non-crystalline InGaZnO4, O atom (bonded to 1 In and 2 Ga; 2.84 Å from the defect) at an O vacancy holding two H (charge 0; as two H on metals; the missing O was bonded to 3 In and 1 Zn; nearest metals In at 1.8 Å, Zn at 2.0 Å, In at 2.2 Å, In at 2.6 Å and Ga at 3.5 Å)
functional: DFT (r2SCAN)
remark: not checked against measurements; a learned potential made the glass; includes a lasting rearrangement of the glass; with the core hole its sign may differ
O 1s binding energy shift without final-state effects, relative to the O average in the defect-free film: -0.06 eV
O 1s binding energy shift in the initial-state approximation, relative to the same atom without the defect: -0.10 eV

amorphous Ga-Zn-O with Ga:Zn = 1:2, O atom (bonded to 1 Ga and 3 Zn; 2.87 Å from the defect) at interstitial H (charge -1; as H on metal; nearest metals Zn at 1.6 Å, Zn at 1.8 Å, Ga at 2.8 Å, Ga at 2.9 Å and Ga at 3.1 Å)
functional: DFT (r2SCAN)
remark: not checked against measurements; a learned potential made the glass; usually not the lowest form at this charge; without the cell's charged background, about 0.2 eV higher per unit of positive charge; with the core hole its sign may differ
O 1s binding energy shift without final-state effects, relative to the O average in the defect-free film: 0.03 eV
O 1s binding energy shift in the initial-state approximation, relative to the same atom without the defect: -0.30 eV

amorphous multicomponent oxide with In, Ga and Zn cations in a mole ratio of 2:2:1, O atom (bonded to 2 Ga and 1 Zn; 3.13 Å from the defect) at interstitial H (charge -1; as a hydroxyl; nearest metals Zn at 2.4 Å, Ga at 2.5 Å, In at 2.5 Å, In at 3.0 Å and Ga at 3.2 Å)
functional: DFT (r2SCAN)
remark: not checked against measurements; a learned potential made the glass; it may ionize in a larger cell; metals trap two of the electrons, and in HSE06 such forms are almost never as stable as charge +1; without the cell's charged background, about 0.2 eV higher per unit of positive charge; with the core hole its sign may differ
O 1s binding energy shift without final-state effects, relative to the O average in the defect-free film: -0.13 eV
O 1s binding energy shift in the initial-state approximation, relative to the same atom without the defect: 0.00 eV

amorphous multicomponent oxide with In, Ga and Zn cations in a mole ratio of 3:1:2, O atom (bonded to 1 In and 3 Zn; 3.24 Å from the defect) at interstitial H (charge +1; as a hydroxyl; nearest metals Zn at 2.5 Å, In at 2.7 Å, Ga at 2.8 Å, Ga at 3.0 Å and In at 3.1 Å)
functional: DFT (r2SCAN)
remark: not checked against measurements; a learned potential made the glass; the structure isn't a minimum in HSE06; without the cell's charged background, about 0.2 eV higher per unit of positive charge; with the core hole its sign may differ
O 1s binding energy shift without final-state effects, relative to the O average in the defect-free film: -0.20 eV
O 1s binding energy shift in the initial-state approximation, relative to the same atom without the defect: 0.12 eV